According to Meep, on r²SCAN+rVV10 with the gap of HSE06, SbSF (space group P21/c) has a WGP extinction ratio at 193 nm of 26.2 dB and an optical transmission through the wire-grid polarizer (WGP) at 193 nm of 30 %.

At the Meep, on r²SCAN with the gap of HSE06 level, CdZn3Mn4S8 (space group P-4) shows a WGP extinction ratio at 193 nm of 48.8 dB and an optical transmission through the wire-grid polarizer (WGP) at 193 nm of 27 %.